GeBi₂Sb₂Te₇ (space group P-3m1, trigonal), iodine substitutional on tellurium (next to 3 Ge and 3 Sb), 1 in 21
functional: r2SCAN
calculated widest DOS gap near the Fermi level EF: 0.405 eV
calculated energy of the lowest unoccupied state relative to the highest occupied state: 0.000 eV